First-principles data

r2SCAN meta-GGA run on Rh2FeIn (Fm-3m, no. 225) finished: density = 10.5 g/cm³
r2SCAN meta-GGA run on Pd3Cu2Zn (P4/mmm) finished: field gradient Vzz (Cu) = 0.32 ×10²¹ V/m², field gradient's asymmetry (Cu) = 0.00, quadrupole coupling size (Cu) = 1.71 MHz, highest NQR line (Cu) = 0.853 MHz, field gradient Vzz (Zn) = -0.53 ×10²¹ V/m², field gradient's asymmetry (Zn) = 0.00
r2SCAN+U run on Fe6OF11 (P1, no. 1) finished: magnetisation = 0.054 T
r2SCAN+rVV10 run on Tl3LaNp2S6 (C2/m, no. 12) finished: sizes of spin moments (with spin-orbit coupling, Np) = 3.44 μB
r2SCAN meta-GGA run on BaZrF6 (Cmme) finished: elastic constant (C44) = 58.1 GPa, elastic constant (C55) = 20.8 GPa, elastic constant (C66) = 17.4 GPa
r2SCAN meta-GGA run on La2Rh3PdSn4 (P-4m2, no. 115) finished: interband ε2 (3 eV) = 8.2, interband ε2 (5 eV) = 7.2
r2SCAN+SOC run on AuRhSe2 (R-3m, no. 166) finished: valence spin splitting = 0.00 meV, valence spin splitting coefficient α = 0.00 eV Å, conduction spin splitting = 0.00 meV, conduction spin splitting coefficient α = 0.00 eV Å
r2SCAN meta-GGA run on CaMgAu2Ga (I-4m2, no. 119) finished: states at the Fermi level per eV per atom of its element (Ca 3d) = 0.55, states at the Fermi level per eV per atom of its element (Au 5d) = 0.084, states at the Fermi level per eV per atom of its element (Ga 4s) = 0.076, states at the Fermi level per eV per atom of its element (Ga 4p) = 0.69
r2SCAN meta-GGA run on Ba3CaTc2N6 (P-3m1) finished: energy above hull = 0.0 meV/atom, cohesive energy = 5.00 eV/atom, density = 4.96 g/cm³
r2SCAN meta-GGA run on KPdPuS3 (Cmcm, no. 63) finished: band centre from the valence band top (filled shells, Pu 5f) = -1.32 eV, electrons per atom (filled shells, S 3p) = 4.5, band centre from the valence band top (filled shells, S 3p) = -3.02 eV
r2SCAN+rVV10 run on La4CSeS2 (P2/m, no. 10) finished: formation energy = -1.85 eV/atom
r2SCAN meta-GGA run on Tl3MnCr3Se8 (R-3m, no. 166) finished: plasma frequency = 1.41 eV, rms Fermi velocity = 3.66 ×10⁵ m/s, resistivity times mean free path = 94.2 ×10⁻¹⁶ Ω m², lowest plasma frequency = 1.39 eV, highest plasma frequency = 1.45 eV, resistivity times mean free path along best axis = 93.7 ×10⁻¹⁶ Ω m²
r2SCAN meta-GGA run on CaTi2O5 (Pbam) finished: shear modulus = 69.3 GPa, Young's modulus = 179 GPa, Poisson ratio = 0.29, density = 3.80 g/cm³, hydrostatic bulk modulus = 137 GPa, universal anisotropy index = 0.40
r2SCAN+U run on CeCmV2O8 (I-4m2, no. 119) finished: formation energy = -3.15 eV/atom
r2SCAN meta-GGA run on Pt6Cu5Au (Immm, no. 71) finished: nearest neighbours (Pt–Cu) = 2.58 Å, nearest neighbours (Cu–Au) = 2.74 Å
r2SCAN meta-GGA run on Hf2ON2 (C2/m, no. 12) finished: electrons per atom (filled shells, Hf 5d) = 1.9, band centre from the valence band top (filled shells, Hf 5d) = -3.34 eV, electrons per atom (filled shells, O 2p) = 4.9, band centre from the valence band top (filled shells, O 2p) = -3.78 eV, electrons per atom (filled shells, N 2p) = 4.2, band centre from the valence band top (filled shells, N 2p) = -2.28 eV